Simulation summary

Crystal; Functional; Remark; Result
TiSb/6H-SiC (0001) interface; DFT-r2SCAN; -; interfacial energy 1.44 J/m²
orthorhombic BaPd (010) grown on bcc W (110); r2SCAN+rVV10; -; "work of separation (WoS) 1.91 J/m²; shortest interatomic distance across the interface 2.56 Å; V_CPD -2.79 eV"
Zn (0001) on orthorhombic perovskite-type YAlO₃ (100); r2SCAN+rVV10; this method failed a lab check: a work of adhesion's change between two substrates; "interfacial cleavage energy 0.78 J/m²; work of adhesion W_ad (at most 2γ_metal) 0.78 J/m²; wetting angle 70 deg"
C15 YRh₂ (110) on top of orthorhombic Si₂N₂O (110); r2SCAN+rVV10 with HSE06 band edges; this method failed a lab check: a barrier's change between two metals on one substrate; "E_c − E_F at the interface 3.09 eV; E_F − E_v at the interface 3.56 eV"
tetragonal CdSnP₂ (110) grown on tetragonal CdGeAs₂ (110); r2SCAN+rVV10; -; "interfacial separation energy per unit area 1.55 J/m²; shortest interatomic distance across the interface 2.33 Å; interface dipole barrier 0.08 eV"
AuZn–amorphous ZrO₂ interface; r2SCAN with HSE06 band edges; "a learned potential made the glass; doubtful"; E_F − E_v at the interface 3.873 eV
largely disordered Ni3Pb on amorphous ZrO2 with 7 O/nm² between them; DFT-r2SCAN; a learned potential made the glass; metal work function after separation from the dielectric 4.679 eV
InSe (0001) [P6₃/mmc]/cubic InP (111)B junction; r2SCAN+rVV10 with HSE06 band edges; -; "VBO (InSe relative to InP) -0.91 eV; CBO (InSe relative to InP) -1.17 eV"
P63/mmc Mo2GaC(0001) on Pmc21 InGaN2(100) [wurtzite (11-20)]; r2SCAN+rVV10 with HSE06 band edges; this method failed a lab check: a barrier's change between two metals on one substrate; "E_c − E_F at the interface -0.15 eV; E_F − E_v at the interface 1.75 eV"
tetragonal TaO₂ (100) grown on monoclinic Ba₂ZnO₃ (010); r2SCAN+rVV10; this method failed a lab check: work of separation; work of separation (WoS) 0.45 J/m²
TiNi/4H-SiC (0001) interface; DFT-r2SCAN; -; interfacial energy 1.06 J/m²
fcc Cu (111) grown on trigonal BaSb₂O₆ (11-20); r2SCAN+rVV10; -; "shortest interatomic distance across the interface 1.87 Å; potential step due to the interface dipole -0.21 eV"